formula & system & method & remark & result \\
\hline
hydroxylated α-cristobalite SiO$_{2}$(101) (single silanols, 4.9 OH/nm²) & band of the rock of CH3 bonded to Si (the highest in wavenumber of 3 such; 3 modes per cell) at the reacting site before the step O-SiMe3* + BCl3 → O-BCl2* + SiMe3Cl (earlier: SiMe3(NMe2) binds at O-H and loses NMe2 as HNMe2), simulation cell of 1.6 nm² & DFT-PBEsol & not checked against measurements; rough, from few k-points & infrared intensity (per cell, summed over both in-plane directions) 390 km/mol \\
clean Si(001)-2×1 & band of the rock of SiH2 bonded to Cl and Si (mixed with the motion of the slab's own bonds; one mode per cell) at the reacting site after the step SiH3Cl(g) → SiH2Cl* + H* (at the two atoms of one dimer (bare Si and bare Si)), 2.4 nm² cell & DFT-PBEsol & not checked against measurements; the product may have lower forms & infrared intensity (per cell, field normal to the surface) 1.6 km/mol \\
amorphous InGaZnO4 with 6.9 OH per nm² & band of the rock of CH3 bonded to Sn (the lower in wavenumber of 2 such; 2 modes per cell) at the reacting site after the step O-SnMe3* + H2O → O-SnMe2(OH)* + CH4 (earlier: SnMe4 binds at O-H and loses Me as CH4), 1.2 nm² cell & r²SCAN+rVV10 & not checked against measurements; one small patch, and a learned potential made the glass; the product may have lower forms & infrared intensity (per cell, field normal to the surface) 0.4 km/mol \\
hydroxylated (0001) surface of α-Al$_{2}$O$_{3}$ at a bridging OH coverage of 15.3 nm⁻² & band of the O-H stretch of hydrogen-bonded OH bonded to two Al (one mode per cell) at the reacting site after the step O-H* + O-Hf(OH)3* → (O)2Hf(OH)2* + H2O (earlier: HfCl4 binds at O-H and loses Cl as HCl, then H2O replaces the grafted group's Cl with OH, releasing HCl (three times)), simulation cell of 1.4 nm² & DFT-PBEsol & not checked against measurements; the product may have lower forms & infrared intensity (per cell, field normal to the surface) 0.1 km/mol \\
hydroxylated monoclinic HfO2(-111), with 2.3 terminal OH and 2.3 bridging OH per nm² & band of the bend of OH bonded to two Hf (the higher in wavenumber of 2 such; 2 modes per cell) at the reacting site before the step O-H* + MoF6 → O-MoF5* + HF, 1.3 nm² cell & r²SCAN+rVV10 & not checked against measurements; other bonds also changed, which the equation doesn't show & infrared intensity (per cell, field normal to the surface) 2.3 km/mol \\
W(110) (clean) & band of the C-O stretch of O bonded to C and W (mixed with the antisymmetric deformation of CH3 bonded to C; the higher in wavenumber of 2 such; one mode per cell) at the reacting site after the step Ru(dmbd)(CO)3 → Ru(dmbd)(CO)2* + CO* (dmbd = 2,3-dimethylbutadiene), simulation cell of 1.1 nm² & DFT-PBEsol & not checked against measurements; the product may have lower forms & infrared intensity (per cell, field normal to the surface) 4.5 km/mol \\
β-Si3N4(0001) with 6.0 NH2 and 6.0 NH per nm² & band of the rock of CH2 bonded to C and N (mixed with the rock of CH3 bonded to C; the lower in wavenumber of 2 such; one mode per cell) at the reacting site after the step N-Hf(NH2)(NEtMe)2* + NH3 → N-Hf(NH2)2(NEtMe)* + HNEtMe (earlier: Hf(NEtMe)4 binds at N-H and loses NEtMe as HNEtMe, then NH3 replaces the grafted group's NEtMe with NH2, releasing HNEtMe), 1.5 nm² cell & DFT-PBEsol & not checked against measurements; the product may have lower forms & infrared intensity (per cell, field normal to the surface) 0.5 km/mol \\
Ir(111) with 0.25 ML of O in fcc hollows, (2×2) & band of the C-H stretch of CH bonded to two C and Pt (3 modes per cell) at the reacting site after the step Pt(MeCp)Me3 → C9H15Pt* + H* (Pt(MeCp)Me3 dissociates at a C-H bond of the ring's methyl), simulation cell of 1.0 nm² & rev-vdW-DF2 & not checked against measurements; the product may have lower forms & infrared intensity (per cell, field normal to the surface) 0.3 km/mol \\
Ru(0001) (clean) & band of the S-C stretch of CH2 bonded to C and S (one mode per cell) at the reacting site after the step EtSH → SEt* + H* (EtSH dissociates at a bond to H), simulation cell of 1.0 nm² & r²SCAN+rVV10 & not checked against measurements; the product may have lower forms & infrared intensity (per cell, field normal to the surface) 0.8 km/mol \\
H-covered Ge(001)-2×1 & band of the bend of GeH bonded to two Ge (mixed with the bend of H bonded to two Ge; the lower in wavenumber of 2 such; one mode per cell) at the reacting site after the step H* + H* → H2(g) (with both atoms from the first of two neighbouring top atoms that aren't dimerised (GeH-H and GeH-H); each site atom also has an outer H), 2.6 nm² cell & DFT-PBEsol & not checked against measurements; the product may have lower forms & infrared intensity (per cell, field normal to the surface) 0.1 km/mol \\
Mo(110) (clean) & band of the antisymmetric C-H stretch of CH2 bonded to C and three Mo (one mode per cell) at the reacting site before the step Et* + H* → C2H6 (earlier: C2H6 dissociates at a bond to H), simulation cell of 1.1 nm² & DFT-PBEsol & not checked against measurements & infrared intensity (per cell, field normal to the surface) 0.0 km/mol \\